Simulation summary

| formula | space group | method | remark | energy of mixing from Sc3In2N5 and Sc3Al2N5 in the I4/mmm structure [meV/atom] |
|---|---|---|---|---|
| Sc6Al3InN10 | Amm2 | revPBE | doubtful: it includes the strain energy of another functional's geometry | 13.02 |